Computed values

## α-AlF3(01-12) + 1 AlF3, ligand transfer F* + Hhfac → hfac* + HF, which hands hfac to the added Al atom (originally bonded to 5 F), 1.92 nm² supercell
r²SCAN+rVV10 results
O-Al distance at the transition state (a bond that the reaction forms): 1.93 Å
H-F distance at the transition state (a bond that the reaction forms): 1.09 Å
H-O distance at the transition state (a bond that the reaction breaks): 1.28 Å
F-Al distance at the transition state (a bond that the reaction breaks): 1.88 Å
lower bound on the transition state's imaginary frequency: 403 cm-1